Simulation summary

TiRu$_3$Al$_2$(010) surface (Cmmm), 6.3 Å film by DFT-LDA -> density of states within about 0.2 eV of the Fermi level 0.877 states/eV per atom
Y$_2$Pt$_3$PdGe$_4$ (P$\bar{4}$m2), Vac$_{Ge}^{×}$ defect (site 3 of 3), 30-atom cell, from the pure elements by r2SCAN+D3(BJ)-ATM -> formation energy 2.29 eV
SrMg$_2$Au(110) surface (Cmcm), 12.3 Å film by r²SCAN -> calculated band gap 0.00 eV
Fr$_3$Cu$_3$Sb$_2$ (R$\bar{3}$m) by N12 (remark: doubtful) -> electron effective mass 0.20 m_e